First-principles data

Within DFT (PBEsol), YSc3InN5 (Imm2) is found to have a mean atomic volume of 12.1 Å3/atom. Within OFR2, orthorhombic titanium tungsten boride TiWB2 (Amm2) is found to have a mean atomic volume of 10.2 Å3/atom. ScGaN2 (R-3m) (+2% uniaxial strain along [0001]) was studied in PET-OMat-S+D3(BJ) (machine-learned potential), where its mean atomic volume equals 10.5 Å3/atom. Within r2SCAN meta-GGA, orthorhombic HgCdSSe (Pmm2) is found to have a mean atomic volume of 27.5 Å3/atom.